crystal & case & functional & mean Al-Al bond length between it and the surface before the kick [Å] & initial length of the Cl–Al bond to the surface [Å] & pre-kick Al-Cl bond length in the group [Å] & Q$_{Bader}$(group) before recoil [e] & net Bader charge of the kicked aluminum atom prior to recoil [e] & average Bader charge on the bonded Al neighbours prior to recoil [e] \\
\hline
(111) surface of aluminum, initially bare, with 14.5 chlorine atoms added per square nanometer & recoil ejection of AlCl from the surface, kick along the outward normal to the group fragment of 1 Al and 1 Cl as a whole with ligands that it shared with its neighbours, which has 8 Al-Al and 1 Cl-Al bonds to the surface and whose Al lies 5.68 Å below the highest atom, 0.83 nm² cell at 0 K & DFT (r2SCAN) & 2.85 & 2.18 & 2.59 & -0.46 & 0.38 & 0.42 \\